Simulation summary

Q: What does r2SCAN+rVV10 give for Sr₂CaF₆ (space group Immm)?
A: The crystallographic density Dx is 4.04 g/cm3, the E_hull (compound itself excluded from the hull) is 11 meV per atom and the atomisation energy per atom is 5.54 eV atom⁻¹.

Task: estimate the r2SCAN meta-GGA result for alpha-YSF.
Answer: crystallographic density Dx 4.78 g/cm3, E_hull (compound itself excluded from the hull) -17 meV per atom and atomisation energy per atom 6.00 eV atom⁻¹
Measurements on YSF (P4/nmm) find a density of 4.79 g/cm³ (tetragonal PbFCl type, X-ray density).

Task: estimate the r2SCAN+U+rVV10 result for Ti₂GeF₁₂ (space group R3̄) (treated as non-magnetic).
Answer: crystallographic density Dx 3.64 g/cm3

Q: What does r2SCAN meta-GGA give for Pd₃Au₇ (space group P3)?
A: The crystallographic density Dx is 16.84 g/cm3, the E_hull (compound itself excluded from the hull) is 27 meV per atom, the atomisation energy per atom is 3.70 eV atom⁻¹ and the N(EF) is 0.26 per eV per atom.

Task: estimate the r2SCAN meta-GGA result for FeAuB (space group Cmcm).
Answer: crystallographic density Dx 12.80 g/cm3, E_hull (compound itself excluded from the hull) 138 meV per atom, atomisation energy per atom 4.80 eV atom⁻¹ and N(EF) 0.39 per eV per atom

Q: What does r2SCAN meta-GGA give for Fe6GaSb3 (space group P4/mmm)?
A: The crystallographic density Dx is 7.66 g/cm3, the atomisation energy per atom is 3.75 eV atom⁻¹ and the N(EF) is 0.51 per eV per atom.

Task: estimate the r2SCAN+D3 result for NbAsO₄ (space group P2₁/c).
Answer: crystallographic density Dx 4.81 g/cm3 and E_hull (compound itself excluded from the hull) 0 meV per atom

Task: estimate the r2SCAN+rVV10 result for B-Ta₂O₅.
Answer: crystallographic density Dx 8.87 g/cm3, E_hull (compound itself excluded from the hull) -132 meV per atom and atomisation energy per atom 7.55 eV atom⁻¹
Experiment gives Ta2O5 (phase not stated) a density of 8.2 g/cm³ (given as specific gravity). Experiment gives Ta2O5 (rhombic) a cohesive energy of 7.1745 eV per atom (0 K).